Simulation summary

hexagonal Ga1 Ge2 Pt2 (P6$_3$/mmc) | DFT (r2SCAN) | shear modulus G 42 GPa | Young modulus 114 GPa
monoclinic Cd3 Hg1 Nb4 O14 (C2) | DFT (r2SCAN) | shear modulus G 54 GPa | Young modulus 142 GPa
monoclinic Mg14 Sn1 Te16 (Cm) | r2SCAN+rVV10 | shear modulus G 13 GPa | Young modulus 33 GPa
Lu7HfW11SbO48 (P1) | DFT (r2SCAN) | shear modulus G 20 GPa | Young modulus 50 GPa
tetragonal Co1 Ni1 Pt2 (P4/mmm) | DFT (r2SCAN) | shear modulus G 108 GPa | Young modulus 279 GPa
hexagonal Pt3 Zr1 (P6$_3$/mmc) | DFT (r2SCAN) | shear modulus G 108 GPa | Young modulus 281 GPa
tetragonal Ba1 N4 Sr1 Ti1 Zr1 (P4mm) | DFT (r2SCAN) | shear modulus G 51 GPa | Young modulus 134 GPa
rhombohedral B4 K1 O6 (R$\bar{3}$) | DFT (r2SCAN) | shear modulus G 33 GPa | Young modulus 82 GPa
orthorhombic Hf8 N1 (Pnnm) | DFT (r2SCAN) | shear modulus G 74 GPa | Young modulus 185 GPa
Mg2SiS4 (Fd-3m) | r2SCAN+rVV10 | shear modulus G 48 GPa | Young modulus 121 GPa
orthorhombic Mo6 N36 Rb1 Si18 Ta3 (Amm2) | DFT (r2SCAN) | shear modulus G 45 GPa | Young modulus 113 GPa
LiZnSnSbO6 (Pnn2) | r2SCAN+rVV10 | shear modulus G 72 GPa | Young modulus 186 GPa
TlAgSe2 (Pna21) | r2SCAN+rVV10 | shear modulus G 11 GPa | Young modulus 29 GPa
Cd2Mn3O8 (C2/m) | r2SCAN+U | shear modulus G 57 GPa | Young modulus 153 GPa
rhombohedral Ag1 Cr1 Te2 (R$\bar{3}$m) | r2SCAN+rVV10 | shear modulus G 21 GPa | Young modulus 57 GPa
orthorhombic Au3 Ni2 Pb5 Y5 (Imm2) | DFT (r2SCAN) | shear modulus G 36 GPa | Young modulus 94 GPa
triclinic Ag3 In1 Zn1 (P$\bar{1}$) | DFT (r2SCAN) | shear modulus G 27 GPa | Young modulus 73 GPa
orthorhombic Be1 C1 N2 (Pbcm) | DFT (r2SCAN) | shear modulus G 73 GPa | Young modulus 180 GPa
Sc6HfNb5O24 (P-1) | DFT (r2SCAN) | shear modulus G 68 GPa | Young modulus 180 GPa
rhombohedral B1 O3 Rh1 (R$\bar{3}$c) | DFT (r2SCAN) | shear modulus G 118 GPa | Young modulus 303 GPa
orthorhombic Mg1 Ni2 O4 (Imma) | r2SCAN+U | shear modulus G 92 GPa | Young modulus 230 GPa
hexagonal N3 Nb1 Ta2 (P$\bar{6}$2m) | DFT (r2SCAN) | shear modulus G 249 GPa | Young modulus 604 GPa
monoclinic Al1 As2 Ca3 Li1 S2 (P2$_1$/c) | r2SCAN+rVV10 | shear modulus G 44 GPa | Young modulus 105 GPa
orthorhombic F1 Ge4 O31 Rh1 Sn11 (Fmm2) | DFT (r2SCAN) | shear modulus G 99 GPa | Young modulus 256 GPa